First-principles data

[DFT-r2SCAN] cubic scandium(III) oxide (Ia-3), (Zr_{Sc}–H_{i}) defect complex, charge 0, C1 symmetry, atom: the defect's H, with 1 Zr, 3 Sc and 6 O as neighbours: highest local vibrational mode (LVM) frequency with only this atom allowed to move = 1397 cm^-1, Einstein wavenumber along the intermediate principal axis (all other atoms fixed) = 1261 cm^-1, Einstein-oscillator wavenumber ν̃_E for one atom vibrating along its axis of smallest force constant in an otherwise rigid lattice = 831 cm^-1
[DFT-r2SCAN] zinc-blende aluminium arsenide, (Si_{Al}–Si_{Al}) defect complex, charge 0, Cs symmetry, atom: the defect's Si with the longer distance to its nearest As, with 3 As and 3 Al as neighbours (remark: the defect has a further local mode, which wasn't calculated): highest local vibrational mode (LVM) frequency with only this atom allowed to move = 327 cm^-1, Einstein wavenumber along the intermediate principal axis (all other atoms fixed) = 326 cm^-1, Einstein-oscillator wavenumber ν̃_E for one atom vibrating along its axis of smallest force constant in an otherwise rigid lattice = 224 cm^-1
[DFT-r2SCAN] cubic indium monophosphide (F-43m), (B_{In}–H_{i}) defect complex, charge -1, C3v symmetry, atom: the defect's H, with 1 B as neighbours (remark: the defect has a further local mode, which wasn't calculated): highest local vibrational mode (LVM) frequency with only this atom allowed to move = 2311 cm^-1, Einstein wavenumber along the intermediate principal axis (all other atoms fixed) = 987 cm^-1, Einstein-oscillator wavenumber ν̃_E for one atom vibrating along its axis of smallest force constant in an otherwise rigid lattice = 987 cm^-1
[DFT-r2SCAN] 4H-SiC (P63mc), As on Si's site next to interstitial N, 4H polytype, charge 0, C1 symmetry, atom: the defect's N, with 1 C and 3 Si as neighbours: highest local vibrational mode (LVM) frequency with only this atom allowed to move = 1109 cm^-1, Einstein wavenumber along the intermediate principal axis (all other atoms fixed) = 673 cm^-1, Einstein-oscillator wavenumber ν̃_E for one atom vibrating along its axis of smallest force constant in an otherwise rigid lattice = 359 cm^-1
[DFT-r2SCAN] o-hafnium dioxide (Pca2_1), (C_{O}–La_{Hf}) defect complex, charge -1, at a 4-fold site of O, C1 symmetry, atom: the defect's C, with 1 O, 3 Hf and 1 La as neighbours: highest local vibrational mode (LVM) frequency with only this atom allowed to move = 846 cm^-1, Einstein wavenumber along the intermediate principal axis (all other atoms fixed) = 583 cm^-1, Einstein-oscillator wavenumber ν̃_E for one atom vibrating along its axis of smallest force constant in an otherwise rigid lattice = 525 cm^-1
[HSE06 at r²SCAN's lattice] C (carbon) (Fd-3m), (S_{C}–S_{C}) defect complex, charge -2, Cs symmetry, atom: the defect's S, with 7 C and 1 S as neighbours: Einstein wavenumber ν̃_E in the stiffest direction with the remaining atoms held fixed (supercell of 96 sites, one k-point) = 795 cm^-1
[DFT-r2SCAN] wurtzite aluminium nitride, (Be_{Al}–Si_{Al}) defect complex, charge +1, Cs symmetry, atom: the defect's Be, with 3 N as neighbours: highest local vibrational mode (LVM) frequency with only this atom allowed to move = 669 cm^-1, Einstein wavenumber along the intermediate principal axis (all other atoms fixed) = 593 cm^-1, Einstein-oscillator wavenumber ν̃_E for one atom vibrating along its axis of smallest force constant in an otherwise rigid lattice = 456 cm^-1
[DFT-r2SCAN] h-boron nitride (P6_3/mmc), (N_{B}–O_{N}) defect complex, at the measured lattice, charge -1, Cs symmetry, atom: the defect's O, with 2 B as neighbours: highest local vibrational mode (LVM) frequency with only this atom allowed to move = 934 cm^-1, Einstein wavenumber along the intermediate principal axis (all other atoms fixed) = 677 cm^-1, Einstein-oscillator wavenumber ν̃_E for one atom vibrating along its axis of smallest force constant in an otherwise rigid lattice = 365 cm^-1
[DFT-r2SCAN] cubic gallium monoarsenide, (S_{As}–H_{i}) defect complex, charge 0, C3v symmetry, atom: the defect's S, with 3 Ga as neighbours: highest local vibrational mode (LVM) frequency with only this atom allowed to move = 268 cm^-1, Einstein wavenumber along the intermediate principal axis (all other atoms fixed) = 268 cm^-1, Einstein-oscillator wavenumber ν̃_E for one atom vibrating along its axis of smallest force constant in an otherwise rigid lattice = 197 cm^-1
[DFT-r2SCAN] corundum (aluminium oxide), P_{Al}, charge -2, C3 symmetry, atom: the defect's P, with 3 O as neighbours: highest local vibrational mode (LVM) frequency with only this atom allowed to move = 395 cm^-1, Einstein wavenumber along the intermediate principal axis (all other atoms fixed) = 353 cm^-1, Einstein-oscillator wavenumber ν̃_E for one atom vibrating along its axis of smallest force constant in an otherwise rigid lattice = 353 cm^-1
[DFT-r2SCAN] α-calcium difluoride, (Na_{Ca}–O_{F}) defect complex, charge +2, Cs symmetry, atom: the defect's Na, with 5 F and 1 O as neighbours (remark: the structure may be metastable in r2SCAN; the structure changed as it relaxed): highest local vibrational mode (LVM) frequency with only this atom allowed to move = 304 cm^-1, Einstein wavenumber along the intermediate principal axis (all other atoms fixed) = 286 cm^-1, Einstein-oscillator wavenumber ν̃_E for one atom vibrating along its axis of smallest force constant in an otherwise rigid lattice = 245 cm^-1
[DFT-r2SCAN] anatase titanium(IV) oxide (I4_1/amd), (Mg_{Ti}–H_{i}) defect complex, charge -1, C1 but nearly Cs symmetry, atom: the defect's H, with 1 O as neighbours: highest local vibrational mode (LVM) frequency with only this atom allowed to move = 3515 cm^-1, Einstein wavenumber along the intermediate principal axis (all other atoms fixed) = 930 cm^-1, Einstein-oscillator wavenumber ν̃_E for one atom vibrating along its axis of smallest force constant in an otherwise rigid lattice = 671 cm^-1